Crystal, Symmetry, Functional, Remark, ω_max(Γ) [cm-1]
SrIrAl4Si2, "P4/mmm, tetragonal", DFT-HSE06, without LO-TO splitting, 440